DFT results

Compound; System; Method; Remark; Result
Ge-H scission by OH⁻ (aq., Ge(SiH₃)₂F-H cluster for SiGe); associative pathway, 3 additional explicit waters, etchant concentration 1 mol/L; ωB97M-V/C-PCM//B3LYP-D4; "this method missed its lab check; ωB97M-V's barriers for Ge and SiGe are far above those from measured etch rates"; "ΔG‡ at 25 °C (maximum rise in G from the reactants or any prior minimum) 100.0 kJ/mol; log10(k_Eyring/s⁻¹) per bond at 25 °C with 1 mol/L etchant -4.7"
H₃PO₄ attack on an InCl₂(H₂O)-PH₂ cluster representing InP with In–P bond rupture in aqueous medium; extra explicit waters: 3, etchant: 1 M, path: new group binds to the metal first; PBE0-D3(BJ)/SMD//B3LYP-D4; "this method missed its lab check; the metal has fewer neighbors than in many solids, so may react far more easily than its film; the metal may hold too few waters; ωB97M-V's barriers on metals are below measured ones"; "ΔG‡ at 25 °C (maximum rise in G from the reactants or any prior minimum) 50.6 kJ/mol; log10(k_Eyring/s⁻¹) per bond at 25 °C with 1 mol/L etchant 3.9"
the aqueous cleavage of the Si-O bond of SiF3-OSO2OH (a cluster model of SiO2 in sulfuric acid) by H3PO4; 3 further explicit waters, etchant at 1 mol/L, an alternative to the lowest path found, associative path; LC-ωPBE-D3(BJ)/SMD//B3LYP-D4; this method missed its lab check; ΔG‡ at 25 °C (maximum rise in G from the reactants or any prior minimum) 40.6 kJ/mol
the aqueous cleavage of the Si-N bond of SiH-NH at a corner of the cage Si4(NH)6, whose other corners bear H (a cluster model of silicon nitride) by H3PO4; 3 further explicit waters, etchant at 1 mol/L, direct path with no adduct; r2SCAN-D4/SMD//B3LYP-D4; "this method missed its lab check; ωB97M-V's Si-N barriers are far below those from measured etch rates"; "ΔG‡ at 25 °C (maximum rise in G from the reactants or any prior minimum) 5.7 kJ/mol; log10(k_Eyring/s⁻¹) per bond at 25 °C with 1 mol/L etchant 11.8"
SiH(OH)₂–OSiH₃ + HF/H₃O⁺ reaction in water (Si–O cleavage, cluster model of hydrogen silsesquioxane); microsolvated by 3 additional H2O, c(preassociated etchant) = 1 mol/L, associative path; PBE0-D3(BJ)/SMD//B3LYP-D4; this method missed its lab check; "ΔG‡ at 25 °C (maximum rise in G from the reactants or any prior minimum) 62.4 kJ/mol; base-10 logarithm of the per-bond Eyring rate in s⁻¹ at 25 °C and a pre-associated etchant concentration of 1 mol L⁻¹ 1.9"
the aqueous cleavage of the B-O bond of B(OH)2-OPO(OH)2 (a cluster model of borophosphosilicate glass) by water; 3 further explicit waters, in pure water, associative path; r2SCAN-D4/SMD//B3LYP-D4; this method missed its lab check; "ΔG‡ at 25 °C (maximum rise in G from the reactants or any prior minimum) 27.9 kJ/mol; lg(k/s⁻¹) per bond from Eyring theory in pure H2O at 25 °C 7.9"
reaction in water of the OH⁻ anion with the silicon nitride model compound Si(NHSiH₃)₂(NH₂)-NH₂ to break the Si–N bond; associative pathway, 3 additional explicit waters, etchant concentration 1 mol/L; LC-ωPBE-D3(BJ)/SMD//B3LYP-D4; "this method missed its lab check; ωB97M-V's Si-N barriers are far below those from measured etch rates"; "ΔG‡ at 25 °C (maximum rise in G from the reactants or any prior minimum) 64.1 kJ/mol; log10(k_Eyring/s⁻¹) per bond at 25 °C with 1 mol/L etchant 1.6"
HBr attack on a GeH₂(OH)-TeGeH₃ cluster representing GeTe with Ge–Te bond rupture in aqueous medium; direct mechanism with no adduct intermediate, 3 additional explicit waters, preformed etchant complex at 1 mol/L; LC-ωPBE-D3(BJ)/SMD//B3LYP-D4; "this method missed its lab check; the vibrations don't confirm a saddle"; "ΔG‡ at 25 °C (maximum rise in G from the reactants or any prior minimum) 62.2 kJ/mol; base-10 logarithm of the per-bond Eyring rate in s⁻¹ at 25 °C and a pre-associated etchant concentration of 1 mol L⁻¹ 1.9"
attack of OH⁻, accompanied by N(CH₃)₄⁺, that cleaves the Si–O bond of Si(OSiH₃)(OH)₂-OSiH₃ (a molecular model of SiO₂) in water; microsolvated by 3 additional H2O, c(preassociated etchant) = 1 mol/L, associative path; r2SCAN-D4/SMD//B3LYP-D4; this method missed its lab check; "ΔG‡ at 25 °C (maximum rise in G from the reactants or any prior minimum) 57.8 kJ/mol; base-10 logarithm of the per-bond Eyring rate in s⁻¹ at 25 °C and a pre-associated etchant concentration of 1 mol L⁻¹ 2.7"
F⁻-induced Si–O bond scission in Si(CH₃)(OH)₂–OSi(OH)₃ (low-k SiCOH cluster model) in aqueous solution; associative pathway, 3 additional explicit waters, etchant concentration 1 mol/L; PBE0-D3(BJ)/SMD//B3LYP-D4; this method missed its lab check; "ΔG‡ at 25 °C (maximum rise in G from the reactants or any prior minimum) 67.9 kJ/mol; log10(k_Eyring/s⁻¹) per bond at 25 °C with 1 mol/L etchant 0.9"
aqueous cleavage of the Si-O bond of Si(CH3)3-OSi(OH)3 (a cluster model of a silylated oxide or low-k film) by HF2⁻ with NH4⁺; direct mechanism with no adduct intermediate, 3 additional explicit waters, preformed etchant complex at 1 mol/L; r2SCAN-D4/SMD//B3LYP-D4; this method missed its lab check; "ΔG‡ at 25 °C (maximum rise in G from the reactants or any prior minimum) 77.7 kJ/mol; base-10 logarithm of the per-bond Eyring rate in s⁻¹ at 25 °C and a pre-associated etchant concentration of 1 mol L⁻¹ -0.8"
hydrolytic cleavage of the silicon–oxygen bond of the SiO₂ model compound Si(OSiH₃)₂F-OSiH₃ by H2O in an aqueous medium; in neat water with 3 additional explicit waters, associative route; ωB97M-V/SMD//B3LYP-D4; this method missed its lab check; "ΔG‡ at 25 °C (maximum rise in G from the reactants or any prior minimum) 63.9 kJ/mol; lg(k/s⁻¹) per bond from Eyring theory in pure H2O at 25 °C 1.6"